Computed values

r2SCAN meta-GGA predicts that the Cu-F complex (substitutional Cu and off-center substitutional F on two Mo sites) in molybdenum (space group #229) (supercell size: 108 sites) (remark: this method missed its lab check on indium's pairs in Cu and Ag; may include binding to the vacancy beside F; the interaction reaches far, so further shells and periodic images may matter) has an E_bind for the most energetically favourable geometry found (positive if bound) of 0.556 eV.